Q: What does r2SCAN+DMFT at 600 K with no U on the anions give for SrRuO4 (I41/a) (remark: as a metal, which may be false)?
A: The visible light transmittance of a 10 nm film (DMFT) is 77.8 % and the paramagnetic gap from the DMFT optics calculation is 0.0 eV.